Computed values

Task: estimate the DFT-r2SCAN result for the Ta_Zn defect in MgZn3Se4 (space group P-43m) (alloy with an ordered atomic arrangement).
Answer: Bader charge of the Ta atom in charge state +3 1.94 e, Bader charge of the Ta atom in charge state +2 1.75 e and Bader charge of the Ta atom in charge state +1 1.51 e